DFT results

amorphous SiO2 surface with an OH density of 4.1 nm⁻², reaction O-H* + O-Ni(acac)* → (O)2Ni* + Hacac (later ligand exchange; following O-H* + Ni(acac)2 → O-Ni(acac)* + Hacac; the grafted Ni is bonded to one O, one OH and one Si of the surface), 1.45 nm² supercell / r2SCAN+rVV10 (remark: not checked against measurements; a structure isn't fully relaxed; one patch of a glass that a learned potential made) / reaction energy (to the separated products, at the best site found) 2.28 eV
the reaction NiCp(NO)* → Ni(cyclo[CCHCHCHCH])(NO)* + H* on Al-terminated NiAl(100) / r2SCAN+rVV10//rev-vdW-DF2 (remark: this method puts whole depositions too far uphill; an adsorbate's ring lies on the surface, and has nearly left its metal) / reaction energy (each species adsorbed separately) -0.27 eV
reaction Si3H8* + Br* → SiH3SiH2SiH2* + HBr* on Sc/Si-terminated ScSi(010) (axes c < a < b) / RPBE//rev-vdW-DF2 (remark: not checked against measurements; an adsorbate has partly split) / reaction energy (each species adsorbed separately) 2.30 eV
hydrogen-terminated silicon (110) with one Si-H bond per top-layer atom, etch step (*Si)Si(OH)3 + H2O(g) + NH3(g) → *SiH + NH3(g) + Si(OH)4(g) (H2O breaking the last Si-Si back bond, with NH3 as the proton's relay; once the site has reacted with 2 H2O), cell area 1.25 nm² / r2SCAN+rVV10 (remark: not checked against measurements; may include the relief of strain in an etched pit) / reaction energy (from the separated reactants to the separated products) -2.49 eV / reaction energy (from the separated reactants to the adsorbed products, before desorption) -3.30 eV / desorption energy of both gaseous products 0.81 eV
amorphous SiOₓ with x = 1.5 (modelled as Si44O66), reaction Si-O + HCl → Si-Cl + H-O of one molecule with one Si-O bond, lowest found in a search over such bonds / rev-vdW-DF2 on r2SCAN+rVV10 geometries (remark: the same calculation in r2SCAN+rVV10 missed its lab check on reaction energies; the glass is a bond-switching model) / reaction energy (from the free gas and the empty glass, negative if favourable) -0.16 eV
the reaction N2H4* + Cl* → NH2NH* + HCl* on Rh(211) precovered with 5.6 Cl per nm², 1.07 nm² cell / RPBE//rev-vdW-DF2 (remark: not checked against measurements) / reaction energy (each species adsorbed separately) 0.84 eV
RuO3(OH)* + H* -> RuO3* + H2O* on Al/Ru-terminated RuAl (110) / r2SCAN+rVV10//rev-vdW-DF2 (remark: this method puts whole depositions too far uphill; the slab's lower magnetic state isn't used) / reaction energy (each species adsorbed separately) 0.85 eV
reaction SiH4* → SiH3* + H* on Si-terminated MnP-type RhSi(011) (axes b < a < c) precovered with 15.2 Si per nm², supercell area of 1.58 nm² / optB88-vdW//rev-vdW-DF2 (remark: not checked against measurements) / reaction energy (each species adsorbed separately) -0.84 eV
step Ir(1,5-COD)(Cp)* ⟶ Ir(cyclo[CCHCHCHCH])(1,5-COD)* + H* on the (211) surface of Ir, cod: 1,5-cyclooctadiene / RPBE//rev-vdW-DF2 (remark: this method puts whole depositions too far uphill; an adsorbate's ring lies on the surface, and has nearly left its metal) / reaction energy (each species adsorbed separately) -1.26 eV
surface reaction Cu(CH3NC(CH3)NCH2)(ad) → Cu(ad) + CH3NC(CH3)NCH2(ad) on Al/Cu-terminated η2-CuAl (001) in the b < c < a axis convention / rev-vdW-DF2 (remark: this method puts whole depositions too far uphill) / reaction energy (each species adsorbed separately) -0.13 eV
fluorinated (0001)-oriented alpha-phase Al2O3, fluorine areal density 15.3×10¹⁴ cm⁻², ligand transfer F* + SiBr4 → Br* + SiFBr3, which hands Br to a top Al atom (originally bonded to 3 O and 3 F), 1.37 nm² supercell / RPBE//r2SCAN+rVV10 (remark: not checked against measurements; a surface atom is also pulled from its site) / reaction energy (from the separated reactants to the adsorbed products, before desorption) 1.90 eV
reaction Hf(N(CH3)2)3Cp(NH)* → Hf(HN(CH3)2)(N(CH3)2)2CpN* on Hf/N-terminated HfN(100) / rev-vdW-DF2 (remark: this method puts whole depositions too far uphill) / reaction energy (each species adsorbed separately) 0.89 eV
dissociation of adsorbed Al(CH3)3 into adsorbed Al(CH3)2 and CH3 on Al-terminated Al3Ta(110) with 17.9 preadsorbed Ta atoms per nm², supercell area of 1.4 nm² / rev-vdW-DF2 (remark: this method puts whole depositions too far uphill; an adsorbed state may be short-lived; it may split as it lands) / reaction energy (each species adsorbed separately) -0.87 eV
GaF3(01-12) surface at its five-coordinated site, ligand transfer F* + BCl3 → Cl* + BFCl2, which hands Cl to a top Ga atom (originally bonded to 5 F; already with 1 Cl in place of as many F), 2.01 nm² supercell / ωB97M-V//r2SCAN+rVV10 (remark: not checked against measurements; other bonds change too; the ligand ends on another atom) / reaction energy (from the separated reactants to the separated products) -1.05 eV / desorption energy of the gaseous product 0.15 eV
otherwise clean GaP(110), reaction H* + H* → H2(g) (recombinative desorption) at two bonded surface atoms (Ga-H and P-H), 1.25 nm² cell / rev-vdW-DF2//r2SCAN+rVV10 (remark: not checked against measurements; a state may be no true minimum) / reaction energy (to the adsorbed products, before desorption) 0.31 eV / desorption energy of the gaseous product 0.07 eV
reaction MoH2(cyclo[CCHCHCHCH])(Cp)* → MoH2(Cp)* + cyclo[CCHCHCHCH]* on Mo/Si-terminated tetragonal MoSi2(110) / RPBE//rev-vdW-DF2 (remark: this method puts whole depositions too far uphill; an adsorbate's ring lies on the surface, and has nearly left its metal) / reaction energy (each species adsorbed separately) 0.51 eV
reaction Zr(CH3O)(MeCp)(CH3)* → Zr(CH3O)(CH3)* + (MeCp)* on Al-terminated D023-ZrAl3(110) / RPBE//rev-vdW-DF2 (remark: this method puts whole depositions too far uphill) / reaction energy (each species adsorbed separately) 0.47 eV
the reaction Ti(cyclo[CCHCHCHCH])Cl3* → TiCl3* + cyclo[CCHCHCHCH]* on Si/Ti-terminated C54-TiSi2(131) (axes a < b < c) / optB88-vdW//rev-vdW-DF2 (remark: this method puts whole depositions too far uphill; an adsorbate's ring lies on the surface, and has nearly left its metal; close to its periodic image, so may depend on the cell's size) / reaction energy (each species adsorbed separately) -1.47 eV
*CCHCHO → *CHCHC + *O over Pt(111) / r2SCAN+rVV10//rev-vdW-DF2 (remark: not checked against measurements) / reaction energy (each species adsorbed separately) 0.65 eV
surface reaction CH2OH(a) → HCHO(a) + H(a) on the N termination of ε-TaN(10-11) / r2SCAN+rVV10//rev-vdW-DF2 (remark: not checked against measurements) / reaction energy (each species adsorbed separately) -1.93 eV
surface reaction CH3CH2OH_ads → CH2CH2OH_ads + H_ads on Ru(0001) with 9.8 × 10¹⁴ cm⁻² of preadsorbed O, supercell area of 1.02 nm² / r2SCAN+rVV10//rev-vdW-DF2 (remark: not checked against measurements) / reaction energy (each species adsorbed separately) 0.58 eV
reaction IrCl(CO)* → IrCl* + CO* on Si-terminated IrSi(011) (axes b < a < c) precovered with 2.5 Cl per nm², supercell area of 1.57 nm² / optB88-vdW//rev-vdW-DF2 (remark: this method puts whole depositions too far uphill; an adsorbed state may be short-lived) / reaction energy (each species adsorbed separately) 0.49 eV
fluorinated monoclinic ZrO2(-111), with 18.0 F per nm², ligand transfer F* + BCl3 → Cl* + BFCl2, which hands Cl to a top Zr atom (originally bonded to 5 F and 3 O; already with 1 Cl in place of as many F), 1.33 nm² cell / rev-vdW-DF2//r2SCAN+rVV10 (remark: not checked against measurements; a surface atom is also pulled from its site; the starting surface has a lower form; the surface is metastable, as it has a lower form) / reaction energy (from the separated reactants to the adsorbed products, before desorption) -0.17 eV
Au(111) with a terrace F density of 3.4 per nm², etch step *AuF + *F → AuF2(g) (the Au is an adatom, and takes F from the terrace), 1.16 nm² supercell / rev-vdW-DF2//r2SCAN+rVV10 (remark: not checked against measurements; its electronic state is in doubt; the open-shell product is less sure) / reaction energy (to the separated products) 1.63 eV / desorption energy of the gaseous product 2.24 eV
cyclo[CH(SiI)CHCHCHCH]* → cyclo[CH(Si)CHCHCHCH]* + I* on the Si-terminated (110) surface of Mo5Si3 / optB88-vdW//rev-vdW-DF2 (remark: not checked against measurements; a bond is so stretched that an adsorbate may be little more than its pieces) / reaction energy (each species adsorbed separately) -0.65 eV
amorphous Si3N4 with 4.3 F and 4.3 NH per nm², etch step (*N)2(*NH)SiF + HF(g) + H2O(g) → (*N)2SiF2···*NH2 + H2O(g) (HF adding across the Si-N back bond (to *NH), with H2O as the proton's relay), at the Si that starts bonded to F at 1.59, N at 1.69, N at 1.80 and N at 1.84 Å, 1.16 nm² cell / r2SCAN+rVV10 (remark: not checked against measurements; its edge-sharing tetrahedra may be unusually reactive; one patch of a glass that a learned potential made; one site of one small amorphous model; other bonds change too; the surface is metastable, as it has a lower form) / reaction energy (from the separated reactants to the separated products) -2.92 eV
elementary step SiH3Cl* → SiH3* + Cl* on the Si termination of tetragonal WSi2(112) at 16.9 nm⁻² F precoverage, supercell area of 1.24 nm² / rev-vdW-DF2 (remark: not checked against measurements; the surface itself rearranges; the layer rearranges into a higher form than its reference, and a lower one may exist; the layer has a lower arrangement that the search missed; may include a further rebuilding of the surface) / reaction energy (each species adsorbed separately) 1.00 eV
reaction Cu(P(CH3)3)(acac)* + O* → Cu(P(CH3)3)* + CH3C(O)2CHC(CH3)O* on Cu(111), acac: acetylacetonate / optB88-vdW//rev-vdW-DF2 (remark: this method puts whole depositions too far uphill) / reaction energy (each species adsorbed separately) 0.70 eV
amorphous phase of GeS2, reaction S-S + HBr → S-Br + H-S of one molecule with one S-S bond, at one 2.06 Å bond picked as typical, with the attacked S bonded to 2 S, and the leaving S to 1 S and 1 Ge at an angle of 96° to the bond / rev-vdW-DF2 on r2SCAN+rVV10 geometries (remark: the same calculation in r2SCAN+rVV10 missed its lab check on reaction energies; a learned potential made the glass) / reaction energy (from the free gas and the empty glass, negative if favourable) 0.62 eV
(110) surface of MgF2, ligand transfer F* + AlCl(CH3)2 → Cl* + AlF(CH3)2, which hands Cl to a top Mg atom (originally bonded to 5 F), 1.58 nm² supercell / HSE06-D3(BJ)//r2SCAN+rVV10 (remark: not checked against measurements; the ligand ends on another atom) / reaction energy (from the most strongly bound state found to the separated products) 2.24 eV
bare IrO2(110), etch step *Ir + *OH + HF(g) → *Ir-F + H2O(g) (HF turning OH into H2O; once the site has reacted with 1 HF), 1.20 nm² cell / r2SCAN+rVV10 (remark: not checked against measurements; other bonds change too) / reaction energy (from the separated reactants to the adsorbed products, before desorption) -1.22 eV
SiCl3N(CH3)2* → SiCl2N(CH3)2* + Cl* on the Ni/Si-terminated NiSi(010) surface (lattice parameters b < a < c) / optB88-vdW//rev-vdW-DF2 (remark: not checked against measurements) / reaction energy (each species adsorbed separately) -1.31 eV